Formula & Space group & System & Theory & Remark & ΔE_sub [eV] \\
\hline
monoclinic CrNbO₆Sr₂ & C2/m, monoclinic & substitutional F on the O site (5-fold site), substitution level 1/18 & PBEsol & not the ground state & 0.2 \\